We ran binary-encounter-Bethe (BEB) theory on Hartree-Fock orbitals with an ωB97M-V threshold on gaseous Si(allyl)H3 (name: (allyl)silane) (remark: this method missed its lab check) and found that its peak electron-impact total ionization cross section (TICS) is 11.5 Å².
When gaseous InBr3 (name: indium tribromide) is calculated with binary-encounter-Bethe (BEB) theory on Hartree-Fock orbitals with an ωB97M-V threshold (remark: this method missed its lab check), the peak electron-impact total ionization cross section (TICS) is 15.0 Å².
We ran binary-encounter-Bethe (BEB) theory on G0W0 levels//ωB97X-D3(BJ) on gaseous SnF3 (name: tin trifluoride) (remark: this method missed its lab check) and found that its peak electron-impact total ionization cross section (TICS) is 6.80 Å².
We ran binary-encounter-Bethe (BEB) theory on G0W0 levels//ωB97X-D3(BJ) on gaseous W(iPr)Cl5 (name: pentachloro(isopropyl)tungsten) (remark: not checked against measurements) and found that its peak electron-impact total ionization cross section (TICS) is 31.5 Å² and its electron energy at the peak of the ionisation cross section is 69 eV.